When Co replacing Ti in anatase titanium dioxide (I4_1/amd) (charge +2, spin 3/2, about C1 symmetry, nucleus: Ti with 6 O at 1.86 to 2.32 Å, 3.13 Å from the atom with the most spin) is calculated with DD-PBE0 on HSE06 geometries (remark: not checked against measurements; a lower, rearranged state exists), the quadrupole coupling eQVzz/h of ⁴⁷Ti is 28.3 MHz.
We ran HSE06 on the complex formed by Ti replacing Al and Zr replacing Al in w-aluminum nitride (charge +1, spin 1/2, about Cs symmetry, nucleus: Ti with 4 N at 1.94 to 2.07 Å, part of the defect and with the most spin) (remark: not checked against measurements) and found that its quadrupole coupling eQVzz/h of ⁴⁷Ti is -29.9 MHz and its field-gradient asymmetry η is 0.22.
We ran r2SCAN on HSE06 geometries on the complex formed by Ti replacing Hf and a missing O atom in zircon-type hafnium silicate (charge -2, spin 1, about Cs symmetry, nucleus: Ti with 6 O at 2.21 to 2.55 Å, part of the defect and with the most spin) (remark: not checked against measurements) and found that its quadrupole coupling eQVzz/h of ⁴⁷Ti is -16.3 MHz.
We ran r2SCAN on HSE06 geometries on the complex formed by F replacing O and Ti replacing Hf in ordered Hf0.5Zr0.5O2 (Pc) (polar orthorhombic phase, Hf and Zr in alternate (001) planes, charge -1, spin 1, on the O site with 2 Hf and 1 Zr at a mean 2.11 Å, about C1 symmetry, nucleus: Ti with 6 O at 2.16 to 2.40 Å and 1 F at 2.19 Å, part of the defect and with the most spin) (remark: not checked against measurements) and found that its quadrupole coupling eQVzz/h of ⁴⁷Ti is -22.7 MHz.